{"compound": "zinc-blende PbSe", "method": "DFT-LDA", "largest normal-mode wavenumber at the simulation cell's Brillouin-zone center [cm⁻¹]": 138.2}
{"compound": "NaLiPbGeS4", "space_group": "I-4", "method": "HSE", "largest normal-mode wavenumber at the simulation cell's Brillouin-zone center [cm⁻¹]": 395.9}
{"compound": "CdHg4SeS2Te2", "space_group": "Cm", "method": "r²SCAN", "largest normal-mode wavenumber at the simulation cell's Brillouin-zone center [cm⁻¹]": 267.7, "ΔE_mix vs. Cm CdHg4Se3Te2 and Cm CdHg4S3Te2 [meV/atom]": -0.802}
{"compound": "TaCo3", "space_group": "Fmmm", "method": "EAM (force field)", "largest normal-mode wavenumber at the simulation cell's Brillouin-zone center [cm⁻¹]": 294.4}
{"compound": "Na2CdSSe", "space_group": "Cm", "method": "GGA-PBEsol", "largest normal-mode wavenumber at the simulation cell's Brillouin-zone center [cm⁻¹]": 288.6}
{"compound": "Li", "space_group": "Fm-3m", "method": "GGA-PBEsol", "largest normal-mode wavenumber at the simulation cell's Brillouin-zone center [cm⁻¹]": 353.1}
{"compound": "Cu4Zn2Si2SeS7", "space_group": "Pm", "method": "r²SCAN", "largest normal-mode wavenumber at the simulation cell's Brillouin-zone center [cm⁻¹]": 506.9, "ΔE_mix vs. Pmn21 Cu2ZnSiS4 and Pmn21 Cu2ZnSiSe4 [meV/atom]": 5.008}
{"compound": "ZnAgIn2Al6", "space_group": "Amm2", "method": "PET-MAD-S 1.6 (machine-learned potential)", "largest normal-mode wavenumber at the simulation cell's Brillouin-zone center [cm⁻¹]": 371.3, "ΔE_mix vs. Cm ZnInAl3 and Cm AgInAl3 [meV/atom]": -1.492}
{"compound": "MgZn4Te3Se2", "space_group": "P1", "method": "GGA-PBEsol", "largest normal-mode wavenumber at the simulation cell's Brillouin-zone center [cm⁻¹]": 283.4, "ΔE_mix vs. I-4 MgZn4Se5 and I-4 MgZn4Te5 [meV/atom]": 18.70, "hole effective mass (harmonic mean over directions) [m₀]": 0.253}
{"compound": "zinc-blende CdSe", "method": "r²SCAN", "largest normal-mode wavenumber at the simulation cell's Brillouin-zone center [cm⁻¹]": 180.5}
{"compound": "RbCuZnSe2", "space_group": "Cmme", "method": "DFT-LDA", "largest normal-mode wavenumber at the simulation cell's Brillouin-zone center [cm⁻¹]": 322.9}
{"compound": "Zr3Se2S", "space_group": "R32", "method": "r²SCAN", "largest normal-mode wavenumber at the simulation cell's Brillouin-zone center [cm⁻¹]": 298.4, "ΔE_mix vs. P-6m2 ZrS and P-6m2 ZrSe [meV/atom]": 19.06}